Computed values

1. free-standing HfO2 slab (parent phase: polar orthorhombic Pca21, orientation: (110), cation layers: 8), polar axis c, with 3 × (O added as a peroxide) on each face per 36 Å² cell: r²SCAN+rVV10 (remark: not checked against measurements) mean cation–O bond length for 3-coordinate O on the higher-vacuum-level side 2.06 Å, average Bader charge of O bonded to 3 cations at the surface with the higher vacuum level -1.29 e, mean bond length of peroxide O bound to 1 cation (at the face with the higher vacuum level) 1.97 Å, mean Bader charge of peroxide O bound to 1 cation (at the face with the higher vacuum level) -0.61 e, mean bond length of peroxide O bound to 2 cations (at the face with the higher vacuum level) 2.17 Å, mean Bader charge of peroxide O bound to 2 cations (at the face with the higher vacuum level) -0.64 e
2. free-standing ZrO2 slab (parent phase: polar orthorhombic Pca21, orientation: (111), cation layers: 5), polar axis c, with 6 H2O taken up on each face per 46 Å² cell: r²SCAN+rVV10 (remark: not checked against measurements) ⟨M–O⟩ bond length of 3-coordinated O at the negative polar (P⁻) termination 2.12 Å, mean net atomic charge from Bader analysis for oxygen bonded to 3 cations on the face at the negative end of the polarisation -1.32 e, ⟨M–O⟩ bond length of 4-coordinated O at the negative polar (P⁻) termination 2.19 Å, mean net atomic charge from Bader analysis for oxygen bonded to 4 cations on the face at the negative end of the polarisation -1.35 e, average M–OH bond length for OH attached to 1 metal center at the P− surface 2.09 Å, Bader charge averaged over OH species bonded to 1 cation at the surface with negative bound charge -0.67 e
3. free-standing Hf0.5Zr0.5O2 slab (parent phase: polar orthorhombic Pca21, orientation: (011), cation layers: 8), polar axis c, Hf and Zr in alternate planes, with 3 × (O replaced by 2 F) on each face per 37 Å² cell: r²SCAN+rVV10 (remark: not checked against measurements) ⟨M–O⟩ bond length of 3-coordinated O at the negative polar (P⁻) termination 2.06 Å, mean net atomic charge from Bader analysis for oxygen bonded to 3 cations on the face at the negative end of the polarisation -1.27 e